rev-vdW-DF2//r2SCAN+rVV10 run on CO2 adsorbed on amorphous Al2O3 with 7.2 OH per nm², coverage 0.90 per nm², intact (remark: not checked against measurements; one small patch, and a learned potential made the glass; the surface is metastable, as it has a lower form; at best metastable, as a reacted form is lower in r2SCAN+rVV10) finished: ΔE_ads (negative means binding) = -0.42 eV
rev-vdW-DF2//r2SCAN+rVV10 run on TaBr5 adsorbed on hydroxylated α-cristobalite SiO2(101) with 4.9 single Si–OH groups per nm², 0.61 intact molecules per nm² (remark: the same calculation in r2SCAN+rVV10 missed its lab check) finished: ΔE_ads (negative means binding) = -0.88 eV
ωB97M-V//r2SCAN+rVV10 run on AlCl3 adsorbed on the bare (111) surface of Si in a (2×2) adatom plus rest-atom reconstruction, 0.65 intact molecules per nm² (remark: the same calculation in r2SCAN+rVV10 missed its lab check; counts from the monomer, though the vapour can be largely dimers) finished: ΔE_ads (negative means binding) = -2.09 eV
r2SCAN+rVV10 run on pyridine adsorbed on aminated monoclinic HfO2(001), with 3.8 bridging NH2 and 3.8 bridging OH per nm², 0.95 intact molecules per nm² (remark: not checked against measurements; the surface is metastable, as it has a lower form) finished: ΔE_ads (negative means binding) = -0.89 eV